First-principles data

LiGaS2 (P-4m2)
functional: PET-MAD-S 1.6+D3(BJ) (machine-learned potential)
elastic constant C44: 26.65 GPa
Poisson's ratio (Hill average): 0.296
longitudinal speed of sound in a polycrystal: 5.277 km/s
transverse speed of sound in a polycrystal: 2.839 km/s
elastic Debye temperature: 351.4 K